Ni1 Ti8 (I4/mmm, no. 139) / PBEsol (remark: without LO-TO splitting) / highest zone-center phonon frequency 267 cm-1
ZnMg2S2Se (C2) / PBEsol (remark: without LO-TO splitting) / highest zone-center phonon frequency 366 cm-1
Ni3 Pt1 S6 (R-3, no. 148), R-3 ordered phase, 12% dissimilar pairs / r2SCAN+rVV10 / volume 15.4 Å³/atom
Cr1 Mn1 V4 (P4/mmm, no. 123) / HSE06 / calculated band gap 0.00 eV
CuSnS3 (P21/m) / r2SCAN+rVV10 / volume 22.3 Å³/atom
C14H24N2NiO15P4 (C2/c, no. 15), biaxial ε_∥ = -2%, (001) plane / r2SCAN+rVV10 / net magnetic moment 0.03 μB/atom
Ca1 In2 O6 Si1 (Cc, no. 9), 8 GPa / r²SCAN / mean electron effective mass 0.37 m_e
Ag4 Fe1 Hf5 (P4/mmm, no. 123) / PBEsol / net magnetic moment 0.04 μB/atom
Al3 Nb1 Ru4 (Cmmm, no. 65) / PET-MAD-S 1.6 (machine-learned potential) / volume 13.9 Å³/atom
Al3 As2 B3 P4 (P3m1, no. 156) / HISS / mean electron effective mass 0.37 m_e
ordered InAs0.5P0.5 (P4/mmm, no. 123), applied [001]–[110] shear of +0.75% / r²SCAN / density of states within about 0.2 eV of the Fermi level 0.554 states/eV per atom
ordered Si0.2Ge0.8 (R-3m, no. 166), +2% biaxial (11-20) strain at constant perpendicular cell length / PBEsol / energy relative to the unstrained cell 9.201 meV/atom / mean in-plane stress, positive in tension 3.349 GPa
SnGeS3, sheet, +2% biaxial strain in its plane / HSE06@PBE / calculated smallest direct gap 2.831 eV
CdZn5Te6 (P3m1) / HSE06 / calculated band gap 1.88 eV
As4 B3 Ga3 Sb2 (P3m1, no. 156) / Hartree-Fock / calculated smallest direct gap 6.307 eV
C2 N4 Si1 (Pn-3m, no. 224) / TASK / onset of strong absorption (10 per μm) 5.670 eV / reflectance at 589 nm 5.257 % / refractive index at 589 nm 1.595 / extinction coefficient at 589 nm 0.000 / refractive index at 193 nm 1.921 / extinction coefficient at 193 nm 1.513
Mo3 Se6 Ta1 Te2 (Cm, no. 8), uniaxially strained by -2% along [100] / rVV10 / calculated band gap 0.00 eV
C2H2N6O4 (P21/c), at 6 GPa / HSE06+D3(BJ) / mean electron effective mass 4.20 m_e
Co1 Ir1 Zn6 (Pmm2, no. 25) / r²SCAN / volume 13.1 Å³/atom
ordered Zn0.5Cd0.5Te (P-4m2, no. 115), uniaxially strained by -1.5% along [110] / PBEsol / mean electron effective mass 0.07 m_e
MnTiF6 (P-1) / MACE-MPA-0 (machine-learned potential) / bulk modulus 31 GPa
PdCo2Sn2 (Pmma) / MACE-MPA-0 (machine-learned potential) / volume 16.0 Å³/atom
Rb2 Sb1 Sc1 Se4 (P2/m, no. 10) / r²SCAN (remark: doubtful) / hole mass (harmonic mean over directions) 0.560 m_e
NiCo2Ga3 (P4/mmm) / r²SCAN / reflectance at 589 nm 48.78 % / refractive index at 589 nm 2.535 / extinction coefficient at 589 nm 2.702 / refractive index at 193 nm 2.376 / extinction coefficient at 193 nm 3.065
O3 Pb1 V1 (P21/m, no. 11), antiferromagnetic order between adjacent (010) planes / HSE06 / calculated band gap 3.04 eV
I5 Tl1 Zn2 (C2, no. 5), at the lattice parameters of CsZn2I5 / AM05 (remark: doubtful) / hole mass (harmonic mean over directions) 3.691 m_e
Sr4CrFeO6 (C2/m), +0.8% uniaxial strain along [001] / vdW-DF2 / net magnetic moment 0.17 μB/atom
ZrNbC (P-3m1), at 2.5 GPa / HSE06 / density of states within about 0.4 eV of the Fermi level 0.409 states/eV per atom
Fe1 Ni1 Pt2 (P4/mmm, no. 123), applied [110]–[001] shear of +6.75% / r2SCAN+SOC / density of states within about 0.2 eV of the Fermi level 0.593 states/eV per atom / largest spin moment on one atom 3.421 μB / largest orbital moment on one atom, in size 0.083 μB
Bi1 N2 Y2 (I4/mmm, no. 139) / r²SCAN (remark: doubtful: the cell is unstable against strain in DFT) / elastic constant C11 32.84 GPa / elastic constant C12 52.82 GPa / elastic constant C13 22.17 GPa / elastic constant C33 35.78 GPa / elastic constant C44 5.46 GPa
Zr5S4Se6 (P3m1) / LC-ωPBE / calculated band gap 5.47 eV
C6H2B2Cl2O4 (P-1, no. 2), 2 GPa / GW (G0W0@r2SCAN) / calculated smallest direct gap 5.738 eV